Calculations on MnGeO4 (Cmmm) with mBJ (remark: not the ground state) yield a m_h* (harmonic average over directions) of 1.952 m_e and a maximum spin magnetic moment on a single atom of 2.578 Bohr magnetons.
With DFT-PBEsol, we obtain for Al4 Ta1 Ti1 (Amm2) a V/N of 15.7 Å^3/atom.